First-principles data

| crystal | symmetry | theory | remark | KLiSnS2–CsLiSnS2 mixing energy (C2/m endmembers as reference) [meV atom⁻¹] |
|---|---|---|---|---|
| CsKLi2Sn2S4 | Cm | GGA-PBEsol | doubtful: the cell and its end members may not have kept one structure | 9.273 |